DFT results

formula & space group & case & method & remark & calculated band gap E$_g$ [eV] & experimental value \\
\hline
tetragonal FeSrBa$_2$O$_6$ (100) surface & I4/m, tetragonal & 5.9 Å thick & HSEsol & - & 1.2 & - \\
cubic AgV$_4$Te$_8$ & F-43m, cubic & - & HSE06 & - & 0.0 & - \\
orthorhombic HgCd$_3$O$_4$ (110) surface & Pmn2$_1$, orthorhombic & 9.6 Å thick & HSE06 & - & 1.5 & - \\
Ti3TaMo8 & Immm & - & PBEsol+DMFT & - & 0.0 & - \\
Ti2Ru3Sb2 & R3m & (11-20) surface, 10.9 Å film & HSE06 & - & 0.3 & - \\
tetragonal Ag$_3$Zr$_2$ (100) surface & P4/nmm, tetragonal & 3.5 Å thick & HSE06 & - & 0.0 & - \\
hexagonal Bi$_2$In$_6$Co (10-10) surface & P-62m, hexagonal & 13.8 Å thick & HSE06 & - & 0.0 & - \\
CsYMnBr6 & P312 & - & r2SCAN+rVV10 & - & 3.4 & - \\
tetragonal Al$_2$CoTa & P4/mmm, tetragonal & - & v2-sregTM & - & 0.0 & - \\
rhombohedral Zn$_3$Cd$_2$Se$_5$ (11-20) surface & R3m, rhombohedral & 8.2 Å thick & SOGGA & - & 1.6 & - \\
perovskite CaCsH$_3$ & Pm-3m, cubic & - & PBEsol & - & 2.9 & - \\
monoclinic In$_2$Sb$_4$Se$_4$Te$_5$ & Cm, monoclinic & - & HSE06+D3(BJ) & - & 0.5 & - \\
tetragonal Al$_3$CoRhIr (110) surface & P4mm, tetragonal & 8.3 Å thick & LDA & - & 0.0 & - \\
monoclinic ScSb$_5$Se$_6$Te$_3$ & Cm, monoclinic & free-standing 2D crystal, 1-layer & HSE06+D3 & - & 1.3 & - \\
monoclinic Zn$_3$AlAu$_2$Sc$_3$ & Cm, monoclinic & - & PBEsol & - & 0.0 & - \\
trigonal GaYGe (11-20) surface & P3m1, trigonal & 8.2 Å thick & HSE06 & - & 0.0 & - \\
Pd5S2 & C2/c & (001) surface, 5.3 Å film & HSE06 & - & 0.0 & - \\
orthorhombic Sn$_2$CuBa (001) surface & Cmcm, orthorhombic & 9.2 Å thick & PBEsol & - & 0.0 & - \\
triclinic RhCa$_3$Sr (001) surface & P-1, triclinic & 21.1 Å thick & r2SCAN+SOC & - & 0.0 & - \\
InGaP2 & Cm & - & LDA & doubtful: the result may owe much to the strain of another method's geometry & 0.8 & InGaP2 (phase not stated): band gap 1.8 eV \\
Pt$_8$V & - & thin film exposing the (110) face, roughly 12 angstroms thick & HSE06 & - & 0.0 & - \\
orthorhombic GaCu$_2$Y$_2$ & Immm, orthorhombic & - & HSE06 & - & 0.0 & - \\
ordered In$_{0.5}$Al$_{0.25}$Ga$_{0.25}$P$_{0.5}$As$_{0.5}$ & P2, no. 3 & - & r²SCAN & - & 1.2 & - \\
trigonal Cu$_2$Ni$_7$ & P-31m, trigonal & - & HSE06 & - & 0.0 & - \\